DFT results

near-interface Si dangling bond with two C and one N back-bonds at nitrided SiO2 on 4H-SiC(11-20), 0.6 Å into the 4H-SiC from interface 2, total charge -1, reaction: Si-H → H in one of that atom's back bonds
functional: HISS
remark: one path at one site in one model; the bonds that change differ from those named; the same calculation in HSE06 missed its lab check
energy of the transition state relative to the neutral passivated site alone and an electron at the conduction edge of 4H-SiC: 3.11 eV
energy of the final state relative to the neutral passivated site alone and an electron at the conduction edge of 4H-SiC: 2.74 eV